Relaxed structures from a DFT study of interstitial H near the interface of SiO2 on Ge(001)

They can include metastable forms and reference structures, such as a clean host or a free molecule. Learned potentials proposed many of the starting structures, and made any amorphous part.

A periodic cell (Ge96H5O71Si30, net moment 1 μB), relaxed in r2SCAN:
202
Lattice="11.3532 0 0 0 11.3532 0 -0.0758 -0.4005 28.642" pbc="T T T"
O 0.052 5.693 0.292
O 5.719 11.183 0.311
Ge 9.842 10.123 0.641
Ge 6.993 6.869 0.771
Ge 10.329 4.399 0.86
Ge 3.658 3.721 1
Ge 6.839 1.217 1.08
Ge 2.02 1.877 1.067
Ge 1.173 6.804 1.103
Ge 4.47 9.973 1.098
Ge 8.488 5.481 2.13
Ge 11.196 8.574 2.13
Ge 0.081 2.754 2.282
Ge 5.466 2.765 2.337
Ge 5.711 8.31 2.319
Ge 8.496 11.27 2.308
Ge 2.871 -0.014 2.364
Ge 2.732 5.484 2.412
Ge 7.069 4.132 3.637
Ge 9.85 7.032 3.58
Ge 1.356 9.841 3.629
Ge 9.941 1.356 3.675
Ge 4.213 6.942 3.715
Ge 7.11 9.79 3.734
Ge 4.264 1.286 3.876
Ge 1.348 4.129 3.87
Ge 8.468 2.723 5.089
Ge 5.653 5.531 5.107
Ge 11.242 5.618 5.109
Ge 2.756 8.392 5.069
Ge 8.498 8.358 5.133
Ge 11.32 11.242 5.096
Ge 2.792 2.703 5.232
Ge 5.682 11.185 5.189
Ge 9.85 4.174 6.53
Ge 1.351 6.992 6.541
Ge 7.047 6.959 6.543
Ge 4.179 9.782 6.536
Ge 9.914 9.805 6.536
Ge 1.352 1.278 6.582
Ge 7.093 1.294 6.563
Ge 4.242 4.139 6.579
Ge 11.276 2.734 7.936
Ge 2.774 5.548 7.949
Ge 5.602 8.36 7.939
Ge 5.638 2.692 7.98
Ge 8.441 5.548 7.983
Ge 11.297 8.39 7.985
Ge 2.768 11.2 7.973
Ge 8.482 11.204 7.96
Ge 4.199 1.263 9.387
Ge 9.883 1.302 9.356
Ge 1.36 4.12 9.381
Ge 7.043 4.121 9.408
Ge 4.196 6.956 9.377
Ge 9.867 6.962 9.41
Ge 1.354 9.807 9.416
Ge 7.019 9.786 9.357
Ge 11.275 -0.093 10.794
Ge 2.765 2.67 10.801
Ge 8.459 2.673 10.791
Ge 5.599 5.53 10.803
Ge 11.291 5.522 10.807
Ge 2.79 8.377 10.79
Ge 8.412 8.382 10.802
Ge 5.601 11.178 10.795
Ge 7.036 1.239 12.194
Ge 4.201 4.082 12.21
Ge 9.889 4.061 12.218
Ge 1.376 6.969 12.191
Ge 6.992 6.965 12.242
Ge 9.812 9.866 12.182
Ge 1.344 1.276 12.266
Ge 4.185 9.779 12.252
Ge 11.285 8.474 13.498
Ge 5.636 2.633 13.607
Ge 2.788 5.512 13.595
Ge 8.432 5.485 13.558
Ge 2.732 -0.188 13.675
Ge 8.39 -0.14 13.702
Ge 11.276 2.662 13.719
Ge 5.558 8.359 13.713
Ge 9.906 6.969 14.803
Ge 4.165 1.255 15.036
Ge 7.069 4.05 15.009
Ge 1.322 4.194 15.07
Ge 4.121 6.932 15.12
Ge 1.329 9.734 15.115
Ge 9.829 1.244 15.168
Ge 6.964 9.776 15.158
Ge 0.352 6.16 16.208
Ge 3.027 2.985 16.306
Ge 5.473 5.284 16.347
Ge 8.683 8.434 16.273
Ge 8.779 3.037 16.439
Ge 2.21 7.827 16.364
Ge 5.515 -0.116 16.532
Ge 10.992 10.879 16.503
H 9.864 4.101 16.6
O 4.216 4.165 16.901
O 9.95 9.5 16.865
O 6.586 1.001 17.395
O 6.423 5.664 17.817
O 10.827 6.03 17.765
O 8.251 7.619 17.775
H 2.497 8.164 17.825
O 4.57 10.43 17.829
O 2.438 2.324 17.855
O 8.363 2.697 18.142
O 5.686 8.086 18.13
O 11.277 -0.02 18.207
Si 6.912 7.068 18.466
Si 7.021 1.944 18.636
O 1.226 4.483 18.761
Si 5.149 9.383 18.924
O 5.88 3.006 19.02
Si 2.215 3.271 19.14
Si 0.115 5.573 19.171
O 8.926 10.596 19.33
Si 10.532 10.74 19.52
O 3.556 3.974 19.673
O 6.386 9.996 19.74
O 0.793 6.863 19.888
O 11.037 9.252 19.901
O 7.254 1.102 19.993
O 4.032 8.893 19.968
O 10.358 4.906 20.122
O 7.241 7.02 20.076
Si 5.058 3.757 20.163
Si 7.614 10.902 20.209
O 1.637 2.4 20.377
O 5.582 5.219 20.534
O 10.829 0.388 20.758
Si 0.476 8.181 20.77
O 9.521 2.634 21.247
Si 6.869 5.897 21.193
Si 9.554 4.249 21.348
O 8.05 4.81 21.331
Si 3.38 8.402 21.349
O 1.838 8.878 21.312
O 3.363 6.779 21.478
O 5.075 2.959 21.577
O 7.858 10.62 21.779
Si 10.428 1.45 21.896
Si 1.612 2.905 21.917
O 1.669 4.554 21.855
O 11.045 7.673 22.105
Si 2.665 5.701 22.476
O 0.347 2.174 22.579
O 4.167 9.091 22.591
O 10.301 4.628 22.741
O 6.488 6.433 22.692
O 2.862 2.447 22.822
Si 4.24 3.285 22.927
O 9.67 0.651 23.088
Si 8.179 0.052 23.152
O 3.871 4.851 23.165
O 7.185 1.309 23.368
O 4.859 0.171 23.517
O 1.768 6.595 23.489
Si 0.364 7.418 23.562
Si 4.315 10.049 23.883
Si 5.805 1.289 24.195
O 5.114 2.743 24.156
Si 9.919 5.18 24.203
O 8.335 5.403 24.181
Si 7.039 6.333 24.223
O 0.615 8.865 24.226
O 7.936 10.366 24.371
O 10.693 6.571 24.472
O 2.87 10.26 24.557
O 7.459 7.818 24.689
O 5.427 9.444 24.913
Si 7.022 9.292 25.155
Si 1.62 9.545 25.271
O 10.241 4.157 25.418
O 6.112 5.677 25.406
O 6.11 0.993 25.773
O 8.326 2.443 26.028
O 2.246 8.378 26.21
O 0.783 10.603 26.174
H 9.573 8.16 26.513
Si 9.223 3.686 26.584
Si 6.917 2.035 26.721
Si 6.54 4.951 26.812
O 7.379 9.425 26.761
O 6.039 3.399 26.887
O 8.171 4.893 26.946
Si 8.601 8.612 27.53
Si 2.462 8.39 27.802
Si 0.808 10.883 27.774
O 9.954 3.218 27.937
O 1.68 0.863 28.041
O 7.278 1.345 28.129
O 5.939 5.717 28.115
H 6.013 10.444 28.111
H 3.936 3.671 28.206
O 3.973 8.859 28.171
O 2.121 6.947 28.397
O 8.029 7.403 28.405
O 1.479 9.536 28.442
O 10.739 -0.312 28.519

A periodic cell (Ge96H5O71Si30, charge -1), relaxed in r2SCAN:
202
Lattice="11.3532 0 0 0 11.3532 0 -0.0758 -0.4005 28.642" pbc="T T T"
O 11.333 5.717 0.439
O 5.698 11.18 0.438
Ge 3.795 3.833 0.641
Ge 9.84 10.115 0.696
Ge 6.95 6.847 0.849
Ge 10.308 4.361 0.941
Ge 6.68 1.141 1.125
Ge 2.144 1.939 1.064
Ge 4.521 10.041 1.103
Ge 1.187 6.759 1.228
Ge 8.443 5.433 2.201
Ge 11.204 8.568 2.192
Ge 0.128 2.701 2.297
Ge 5.371 2.795 2.325
Ge 8.45 11.291 2.32
Ge 2.861 -0.028 2.376
Ge 2.801 5.364 2.391
Ge 5.657 8.316 2.36
Ge 9.832 7.013 3.609
Ge 9.934 1.337 3.685
Ge 7.009 4.069 3.67
Ge 4.178 6.904 3.725
Ge 7.112 9.766 3.747
Ge 1.359 9.85 3.669
Ge 4.25 1.28 3.886
Ge 1.359 4.113 3.88
Ge 8.468 2.71 5.111
Ge 5.65 5.527 5.13
Ge 11.244 5.601 5.12
Ge 2.762 8.384 5.095
Ge 11.319 11.246 5.129
Ge 8.492 8.351 5.163
Ge 5.678 11.175 5.192
Ge 2.79 2.684 5.253
Ge 9.85 4.165 6.546
Ge 1.353 1.276 6.614
Ge 7.09 1.274 6.575
Ge 4.238 4.127 6.593
Ge 7.043 6.949 6.565
Ge 1.35 6.98 6.554
Ge 4.188 9.774 6.555
Ge 9.914 9.798 6.556
Ge 5.651 2.692 7.995
Ge 11.284 2.74 7.962
Ge 8.449 5.547 8.001
Ge 2.787 5.55 7.971
Ge 5.612 8.359 7.964
Ge 11.313 8.392 8.005
Ge 2.782 11.2 7.992
Ge 8.492 11.206 7.984
Ge 4.212 1.265 9.403
Ge 9.895 1.306 9.378
Ge 1.373 4.123 9.401
Ge 7.055 4.119 9.425
Ge 4.209 6.957 9.399
Ge 9.878 6.962 9.423
Ge 1.369 9.81 9.435
Ge 7.032 9.784 9.377
Ge 11.297 -0.083 10.818
Ge 2.789 2.681 10.822
Ge 8.479 2.683 10.814
Ge 5.619 5.533 10.824
Ge 11.315 5.537 10.829
Ge 2.811 8.387 10.812
Ge 8.438 8.393 10.824
Ge 5.625 11.19 10.816
Ge 7.062 1.248 12.216
Ge 4.223 4.088 12.234
Ge 9.911 4.074 12.236
Ge 1.398 6.983 12.213
Ge 9.836 9.877 12.206
Ge 1.369 1.286 12.286
Ge 7.016 6.97 12.255
Ge 4.207 9.791 12.27
Ge 11.311 8.49 13.524
Ge 5.664 2.642 13.629
Ge 2.815 5.528 13.613
Ge 8.463 5.503 13.584
Ge 2.764 -0.169 13.703
Ge 8.422 -0.122 13.728
Ge 11.307 2.683 13.739
Ge 5.588 8.372 13.724
Ge 9.936 6.985 14.832
Ge 7.094 4.06 15.025
Ge 4.2 1.268 15.069
Ge 1.353 4.213 15.091
Ge 4.151 6.946 15.132
Ge 1.355 9.754 15.139
Ge 9.863 1.266 15.193
Ge 6.989 9.784 15.17
Ge 0.388 6.178 16.231
Ge 3.061 3.007 16.326
Ge 8.712 8.457 16.293
Ge 5.503 5.3 16.361
Ge 2.247 7.848 16.383
Ge 8.807 3.06 16.459
Ge 11.03 10.906 16.541
Ge 5.549 -0.117 16.561
H 9.885 4.131 16.623
O 4.237 4.196 16.936
O 9.972 9.534 16.878
O 6.654 0.981 17.405
O 6.482 5.681 17.81
O 10.87 6.054 17.792
O 8.282 7.656 17.802
H 2.534 8.177 17.846
O 2.455 2.33 17.863
O 4.609 10.438 17.869
O 8.39 2.713 18.16
O 5.71 8.088 18.162
O -0.042 -0.019 18.253
Si 6.949 7.08 18.485
Si 7.061 1.935 18.649
O 1.293 4.518 18.757
O 5.89 2.973 19.013
Si 5.183 9.385 18.966
Si 2.227 3.269 19.153
Si 0.164 5.583 19.193
O 8.965 10.589 19.372
Si 10.57 10.73 19.567
O 3.579 3.908 19.733
O 6.427 9.997 19.771
O 0.835 6.865 19.925
O 11.077 9.24 19.932
O 7.295 1.103 20.009
O 4.072 8.894 20.015
O 10.414 4.887 20.131
O 7.279 7.015 20.09
Si 5.099 3.729 20.178
Si 7.652 10.905 20.25
O 1.581 2.415 20.364
O 5.62 5.207 20.483
O 10.868 0.359 20.816
Si 0.517 8.178 20.816
O 9.568 2.616 21.245
Si 6.898 5.869 21.183
O 8.088 4.787 21.298
O 1.879 8.878 21.349
Si 9.593 4.231 21.35
Si 3.419 8.396 21.399
O 3.392 6.769 21.506
O 5.175 2.967 21.606
O 7.888 10.638 21.818
Si 10.46 1.443 21.936
Si 1.629 2.901 21.914
O 1.689 4.547 21.869
O 11.085 7.665 22.145
Si 2.692 5.684 22.5
O 0.384 2.166 22.612
O 4.204 9.07 22.643
O 2.917 2.414 22.742
O 10.328 4.602 22.749
O 6.494 6.37 22.678
Si 4.283 3.257 22.931
O 9.682 0.675 23.129
Si 8.195 0.059 23.207
O 3.898 4.821 23.167
O 7.182 1.297 23.428
O 1.798 6.572 23.518
O 4.875 0.129 23.61
Si 0.391 7.39 23.609
Si 4.363 9.993 23.969
O 5.101 2.708 24.187
Si 9.931 5.135 24.22
O 8.347 5.347 24.158
Si 7.073 6.31 24.206
Si 5.811 1.264 24.279
O 0.645 8.827 24.285
O 7.978 10.361 24.409
O 10.712 6.523 24.488
O 7.55 7.799 24.575
O 2.918 10.166 24.651
O 5.506 9.372 24.945
Si 7.108 9.229 25.171
O 10.233 4.109 25.431
O 6.142 5.714 25.409
Si 1.643 9.484 25.363
H 1.774 3.695 25.64
H 2.337 4.18 25.666
O 6.115 0.997 25.849
O 8.322 2.423 26.114
O 0.803 10.557 26.241
O 2.221 8.304 26.304
Si 9.222 3.675 26.63
H 9.665 7.925 26.687
O 7.518 9.266 26.741
Si 6.899 2.043 26.816
Si 6.553 4.973 26.822
O 6.036 3.433 26.873
O 8.186 4.91 26.948
Si 8.668 8.503 27.617
Si 0.821 10.856 27.846
Si 2.455 8.346 27.902
O 9.977 3.246 27.978
O 1.693 0.832 28.084
O 5.959 5.762 28.109
O 3.958 8.815 28.244
O 7.223 1.452 28.262
O 2.09 6.906 28.489
O 1.463 9.499 28.519
O 10.746 -0.325 28.578
O 8.073 7.398 28.612

A periodic cell (Ge96H5O71Si30, charge -1), relaxed in r2SCAN:
202
Lattice="11.3532 0 0 0 11.3532 0 -0.0758 -0.4005 28.642" pbc="T T T"
O 3.975 8.684 0.057
O 5.617 11.126 0.348
O 11.335 5.692 0.371
Ge 9.837 10.119 0.634
Ge 6.925 6.879 0.834
Ge 10.287 4.381 0.896
Ge 6.652 1.044 1.029
Ge 3.648 3.68 1.035
Ge 1.18 6.869 0.97
Ge 2.005 1.828 1.09
Ge 4.516 9.961 1.135
Ge 11.206 8.573 2.104
Ge 8.444 5.471 2.165
Ge 0.074 2.739 2.3
Ge 5.458 2.699 2.347
Ge 2.715 5.528 2.333
Ge 8.436 11.264 2.269
Ge 5.719 8.347 2.425
Ge 2.863 11.278 2.365
Ge 9.903 1.327 3.648
Ge 7.03 4.094 3.644
Ge 9.855 7.034 3.568
Ge 1.332 9.829 3.632
Ge 4.203 6.92 3.71
Ge 1.363 4.158 3.833
Ge 7.161 9.782 3.781
Ge 4.224 1.257 3.879
Ge 8.466 2.714 5.089
Ge 5.644 5.521 5.114
Ge 11.245 5.62 5.095
Ge 2.755 8.386 5.068
Ge 11.305 11.241 5.093
Ge 2.788 2.713 5.217
Ge 8.535 8.351 5.162
Ge 5.685 11.183 5.189
Ge 9.854 4.172 6.516
Ge 1.35 6.988 6.538
Ge 7.05 6.956 6.536
Ge 4.183 9.777 6.53
Ge 1.342 1.289 6.565
Ge 7.088 1.289 6.564
Ge 4.238 4.129 6.581
Ge 9.928 9.804 6.556
Ge 11.282 2.745 7.933
Ge 5.612 8.364 7.937
Ge 5.65 2.7 7.987
Ge 2.786 5.558 7.952
Ge 8.452 5.553 7.975
Ge 11.324 8.401 7.999
Ge 2.775 11.214 7.956
Ge 8.492 11.213 7.966
Ge 4.205 1.269 9.38
Ge 9.893 1.315 9.356
Ge 1.369 4.129 9.376
Ge 7.057 4.131 9.407
Ge 4.208 6.965 9.378
Ge 9.877 6.969 9.402
Ge 1.376 9.824 9.417
Ge 7.028 9.791 9.354
Ge 11.294 -0.073 10.796
Ge 2.783 2.687 10.799
Ge 8.478 2.691 10.794
Ge 5.618 5.545 10.804
Ge 11.312 5.542 10.808
Ge 2.814 8.398 10.793
Ge 8.434 8.399 10.802
Ge 5.619 11.194 10.794
Ge 7.054 1.256 12.192
Ge 4.218 4.098 12.208
Ge 9.908 4.08 12.216
Ge 1.393 6.993 12.19
Ge 7.012 6.98 12.237
Ge 9.831 9.885 12.182
Ge 1.362 1.294 12.265
Ge 4.206 9.797 12.253
Ge 11.303 8.498 13.503
Ge 5.656 2.65 13.606
Ge 2.81 5.537 13.591
Ge 8.459 5.509 13.561
Ge 2.757 -0.163 13.678
Ge 8.414 -0.116 13.704
Ge 11.301 2.691 13.721
Ge 5.585 8.38 13.711
Ge 9.925 6.993 14.811
Ge 4.188 1.276 15.043
Ge 7.088 4.069 15
Ge 1.347 4.223 15.07
Ge 4.143 6.954 15.115
Ge 1.349 9.761 15.117
Ge 9.851 1.272 15.17
Ge 6.985 9.796 15.156
Ge 0.375 6.185 16.211
Ge 3.052 3.014 16.305
Ge 5.501 5.309 16.341
Ge 8.703 8.461 16.281
Ge 8.793 3.063 16.44
Ge 2.235 7.853 16.365
Ge 5.532 -0.108 16.537
Ge 11.021 10.913 16.515
H 9.876 4.129 16.602
O 9.981 9.526 16.846
O 4.238 4.197 16.9
O 6.619 1.005 17.383
O 2.441 2.339 17.838
O 6.481 5.686 17.789
O 10.842 6.052 17.76
O 8.269 7.67 17.793
H 2.524 8.186 17.826
O 4.585 10.432 17.827
O 8.364 2.724 18.136
O 5.693 8.087 18.134
O 11.292 -0.001 18.222
Si 6.934 7.088 18.473
Si 7.031 1.953 18.631
O 1.235 4.5 18.736
Si 5.158 9.385 18.933
O 5.866 2.993 19.001
Si 2.206 3.278 19.13
Si 0.128 5.588 19.171
O 8.94 10.605 19.322
Si 10.544 10.742 19.532
O 3.553 3.959 19.672
O 6.404 10.007 19.726
O 0.811 6.875 19.878
O 11.051 9.252 19.888
O 7.269 1.112 19.983
O 4.047 8.895 19.978
O 10.37 4.916 20.114
O 7.256 7.027 20.079
Si 5.06 3.758 20.151
Si 7.63 10.911 20.21
O 1.601 2.409 20.35
O 5.591 5.23 20.465
O 10.833 0.376 20.779
Si 0.487 8.186 20.777
O 9.539 2.634 21.212
Si 6.867 5.884 21.176
Si 9.56 4.248 21.336
O 8.051 4.797 21.288
O 1.849 8.888 21.302
Si 3.39 8.406 21.368
O 3.361 6.78 21.48
O 5.103 2.99 21.576
O 1.663 4.556 21.833
O 7.872 10.634 21.774
Si 10.425 1.456 21.902
Si 1.605 2.91 21.898
O 11.042 7.669 22.092
Si 2.648 5.706 22.478
O 0.349 2.179 22.575
O 4.184 9.087 22.6
O 10.291 4.612 22.736
O 6.457 6.373 22.674
O 2.872 2.437 22.763
Si 4.24 3.284 22.919
O 9.645 0.688 23.093
Si 8.162 0.063 23.163
O 3.851 4.845 23.16
O 7.144 1.3 23.367
O 1.74 6.594 23.473
O 4.83 0.147 23.568
Si 0.342 7.434 23.573
Si 4.306 10.012 23.934
Si 5.777 1.273 24.227
O 5.088 2.731 24.154
Si 9.9 5.163 24.204
O 8.311 5.358 24.154
Si 7.035 6.318 24.204
O 0.579 8.891 24.196
O 7.935 10.369 24.365
O 10.661 6.562 24.451
O 7.498 7.811 24.567
O 2.85 10.184 24.572
O 5.457 9.397 24.912
Si 7.056 9.252 25.139
Si 1.602 9.471 25.32
O 10.213 4.141 25.419
O 6.117 5.719 25.419
O 6.095 1.003 25.794
O 8.3 2.434 26.076
O 2.106 8.2 26.161
O 0.755 10.537 26.221
Si 9.201 3.682 26.605
H 9.613 7.928 26.629
O 7.479 9.304 26.708
Si 6.878 2.038 26.766
Si 6.53 4.97 26.825
O 6.015 3.426 26.864
O 8.163 4.908 26.947
H 3.177 9.879 27.266
Si 8.631 8.518 27.562
Si 2.528 8.535 27.753
Si 0.8 10.815 27.826
O 9.936 3.226 27.959
O 1.642 0.831 28.079
O 5.936 5.721 28.137
O 7.193 1.413 28.205
H 3.946 3.586 28.237
O 1.897 6.994 28.184
O 10.71 -0.292 28.55
O 8.021 7.42 28.557
O 1.337 9.457 28.569

A periodic cell (Ge96H5O71Si30, charge -1), relaxed in r2SCAN:
202
Lattice="11.3532 0 0 0 11.3532 0 -0.0758 -0.4005 28.642" pbc="T T T"
Ge 4.277 10.906 0.263
O 0.085 5.677 0.379
O 6.008 10.936 0.632
Ge 9.779 10.062 0.715
Ge 6.734 6.984 0.84
Ge 10.233 4.479 0.907
Ge 6.836 1.094 1.113
Ge 1.876 1.921 1.145
Ge 3.61 3.69 1.066
Ge 1.204 6.79 1.2
Ge 8.363 5.581 2.136
Ge 5.264 8.547 2.143
Ge 11.196 8.553 2.18
Ge 2.896 0.005 2.27
Ge 5.48 2.713 2.33
Ge 11.325 2.817 2.346
Ge 8.485 11.232 2.403
Ge 2.759 5.466 2.507
Ge 7.071 4.094 3.639
Ge 9.823 7.014 3.609
Ge 6.985 9.665 3.637
Ge 1.437 9.815 3.59
Ge 9.953 1.301 3.721
Ge 4.32 6.913 3.726
Ge 4.256 1.255 3.852
Ge 1.332 4.113 3.911
Ge 8.475 2.685 5.103
Ge 5.676 5.468 5.14
Ge 11.233 5.612 5.139
Ge 2.809 8.335 5.058
Ge 8.451 8.367 5.109
Ge 5.691 11.139 5.148
Ge 0.036 11.205 5.093
Ge 2.8 2.664 5.234
Ge 7.073 1.255 6.548
Ge 9.843 4.152 6.54
Ge 7.06 6.932 6.543
Ge 1.36 6.99 6.541
Ge 4.186 9.767 6.527
Ge 9.915 9.78 6.503
Ge 1.369 1.255 6.599
Ge 4.249 4.095 6.593
Ge 11.288 2.724 7.939
Ge 2.792 5.54 7.947
Ge 5.616 8.348 7.931
Ge 8.501 11.195 7.942
Ge 5.649 2.659 7.994
Ge 8.451 5.54 7.995
Ge 11.305 8.386 7.983
Ge 2.791 11.182 7.983
Ge 7.042 9.769 9.344
Ge 4.218 1.238 9.402
Ge 9.891 1.292 9.351
Ge 1.378 4.11 9.377
Ge 7.052 4.105 9.409
Ge 4.212 6.949 9.375
Ge 9.886 6.949 9.41
Ge 1.364 9.797 9.416
Ge 11.292 -0.093 10.795
Ge 2.79 2.667 10.803
Ge 8.48 2.671 10.794
Ge 5.617 5.525 10.804
Ge 11.321 5.521 10.811
Ge 2.81 8.374 10.792
Ge 8.438 8.379 10.803
Ge 5.635 11.163 10.801
Ge 7.06 1.236 12.196
Ge 4.22 4.08 12.213
Ge 9.911 4.061 12.217
Ge 1.398 6.97 12.196
Ge 7.014 6.961 12.238
Ge 9.832 9.866 12.184
Ge 1.362 1.276 12.264
Ge 4.209 9.773 12.253
Ge 11.305 8.477 13.502
Ge 5.66 2.631 13.609
Ge 2.814 5.517 13.599
Ge 8.461 5.49 13.562
Ge 2.759 -0.183 13.673
Ge 8.419 -0.133 13.708
Ge 11.303 2.671 13.722
Ge 5.587 8.359 13.714
Ge 9.925 6.976 14.813
Ge 4.186 1.258 15.042
Ge 7.092 4.05 15.005
Ge 1.347 4.204 15.075
Ge 4.148 6.933 15.122
Ge 1.354 9.74 15.112
Ge 9.856 1.253 15.172
Ge 6.986 9.781 15.157
Ge 0.377 6.169 16.21
Ge 3.054 2.997 16.309
Ge 5.504 5.289 16.348
Ge 8.705 8.449 16.283
Ge 8.798 3.044 16.442
Ge 2.239 7.836 16.365
Ge 5.53 -0.122 16.538
Ge 11.027 10.892 16.51
H 9.882 4.109 16.61
O 4.244 4.174 16.912
O 9.982 9.511 16.858
O 6.603 1 17.394
O 6.479 5.669 17.802
O 10.847 6.047 17.766
O 8.26 7.664 17.797
H 2.52 8.17 17.828
O 4.584 10.418 17.834
O 2.446 2.33 17.851
O 8.369 2.704 18.141
O 5.677 8.064 18.15
O -0.044 -0.018 18.218
Si 6.93 7.074 18.477
Si 7.031 1.945 18.636
O 1.242 4.496 18.753
Si 5.161 9.374 18.937
O 5.88 2.998 19.018
Si 2.214 3.273 19.138
Si 0.131 5.585 19.174
O 8.948 10.612 19.314
Si 10.551 10.742 19.525
O 3.558 3.954 19.688
O 6.417 9.991 19.719
O 0.812 6.871 19.89
O 11.044 9.25 19.902
O 7.264 1.102 19.99
O 4.059 8.903 20.005
O 10.373 4.918 20.124
O 7.257 7.02 20.085
Si 5.066 3.754 20.165
Si 7.636 10.903 20.201
O 1.61 2.406 20.363
O 5.589 5.226 20.495
O 10.84 0.379 20.773
Si 0.487 8.184 20.779
O 9.541 2.636 21.218
Si 6.871 5.886 21.189
Si 9.563 4.25 21.343
O 8.055 4.798 21.306
O 1.847 8.887 21.313
Si 3.387 8.406 21.38
O 3.361 6.78 21.497
O 5.106 2.978 21.587
O 7.883 10.618 21.765
Si 10.429 1.455 21.898
Si 1.61 2.905 21.908
O 1.667 4.553 21.851
O 11.05 7.672 22.104
Si 2.658 5.697 22.49
O 0.352 2.172 22.581
O 4.154 9.086 22.633
O 10.299 4.612 22.744
O 6.468 6.39 22.686
O 2.874 2.435 22.782
Si 4.247 3.275 22.931
O 9.649 0.681 23.086
Si 8.17 0.047 23.152
O 3.86 4.839 23.172
O 7.139 1.274 23.361
O 1.751 6.584 23.498
O 4.81 0.145 23.602
Si 0.347 7.412 23.574
Si 4.324 10 23.961
Si 5.786 1.265 24.239
O 5.095 2.721 24.166
Si 9.899 5.157 24.21
O 8.312 5.346 24.156
Si 7.038 6.309 24.219
O 0.601 8.861 24.231
O 7.96 10.349 24.352
O 10.663 6.559 24.46
O 7.519 7.793 24.607
O 2.895 10.144 24.684
O 5.485 9.388 24.918
Si 7.087 9.246 25.15
Si 1.579 9.487 25.344
O 10.222 4.15 25.434
O 6.106 5.702 25.415
O 6.122 0.989 25.802
O 8.325 2.435 26.077
O 0.762 10.589 26.213
O 2.074 8.275 26.294
Si 9.201 3.697 26.616
H 9.613 7.968 26.698
O 7.492 9.343 26.717
Si 6.907 2.033 26.773
Si 6.512 4.959 26.833
O 6.022 3.403 26.861
O 8.147 4.909 26.941
Si 8.58 8.512 27.612
H 3.996 0.246 27.844
Si 0.733 10.878 27.819
Si 2.455 8.395 27.863
O 9.943 3.276 27.977
O 1.504 0.912 28.108
O 5.87 5.688 28.125
O 3.963 8.949 28.057
O 7.235 1.405 28.202
H 3.867 3.66 28.271
O 10.65 -0.391 28.536
O 2.199 6.974 28.542
O 7.92 7.359 28.493
O 1.479 9.568 28.491
